the gas-phase dissociative electron attachment e⁻ + Zr(MeCp)(OMe) → Zr(OMe)⁻ + MeCp / PBE0-D3(BJ)//ωB97X-D3(BJ) (remark: not checked against measurements) / thermochemical threshold energy at 0 K 4.05 eV
aqueous SiH(SiH<sub>3</sub>)<sub>2</sub>-H + H2O reaction (Si-H cleavage, Si cluster model), 1 further explicit water, in pure water, direct path with no adduct / ωB97M-V/C-PCM//B3LYP-D4 (remark: this method missed its lab check) / Gibbs energy barrier at 25 °C (largest rise from the reactants or any minimum reached first) 166.7 kJ/mol / log10 of the Eyring rate per bond in s⁻¹ (25 °C, in pure water) -16.4
amorphous InGaZnO4, In atom (bonded to 5 O; 3.55 Å from the defect) at interstitial H (charge -1; as H on metal; nearest metals Zn at 1.7 Å, In at 1.9 Å, Zn at 2.6 Å, Zn at 3.4 Å and Ga at 3.4 Å) / r²SCAN (remark: such values missed their lab check, which had only other elements; a learned potential made the glass; usually not the lowest form at this charge) / quadrupole coupling C_Q of ¹¹⁵In 123 MHz / field-gradient asymmetry η 0.74
clean ruthenium (0001) surface, ordered monolayer of the phosphonic acid C11H26NO3P (R-PO(OH)2 → RPO3H* + ½ H2, R = 11-aminoundecyl), 4.54 molecules per nm², 2 per cell / r2SCAN+rVV10 on rev-vdW-DF2 geometries (remark: not checked against measurements) / reaction energy per molecule (from the uncoated surface and the gas, negative if favourable) -3.41 eV / work function of the uncoated surface 5.16 eV
gaseous MoF(OH), name: fluoro(hydroxo)molybdenum / ωB97M-V//ωB97X-D3(BJ) / ground-state spin multiplicity 5
the aqueous equilibrium [Bi(H2O)8]³⁺ + C2H7NO ⇌ [Bi(C2H8NO)(OH)(H2O)5]³⁺ + 2 H2O, ligand, in any protonation state: ethanolamine / PBE0-D3(BJ)/SMD//B3LYP-D4 with no outer waters (remark: the same calculation in ωB97M-V/SMD missed its lab check; the method's mean absolute error on like measurements is 8.8 log units) / log10 of the binding constant at 25 °C 7.8
free pair of neutral yttrium and niobium atoms, lowest electronic state found, spin-unrestricted / scalar-relativistic ωB97M-V (remark: unlike r2SCAN's) / net number of unpaired spins (0.3 Å apart) 2 / net number of unpaired spins (1.3 Å apart) 2 / net number of unpaired spins (1.4 Å apart) 2 / net number of unpaired spins (1.5 Å apart) 2 / net number of unpaired spins (1.6 Å apart) 2 / net number of unpaired spins (1.8 Å apart) 2
O solute in an interstitial site of the asymmetric Σ17 (61.9°) (1 -5 5)/(-7 -1 1) grain boundary of bcc Mo, site ranked 32 of 60 from the most stable by a learned potential, 0.71 solute atoms per nm² / r²SCAN (remark: not checked against measurements) / segregation energy from its most stable site in bulk Mo (negative if bound) -1.19 eV